Simulation summary

Q: What does DFT (r2SCAN) give for BaPtIn6 (P4/mmm, no. 123)?
A: The modulus of rigidity is 27 GPa and the Young's modulus is 69 GPa.

Task: estimate the DFT (r2SCAN) result for a (20-1)-oriented Na(O2)2 surface (P2/m, no. 10) (remark: perhaps lowered by a distortion).
Answer: surface energy γ 0.31 J m-2